- GaN (space group #194): PET-OMAD-S (machine-learned potential) E − EWZ 569.8 meV per atom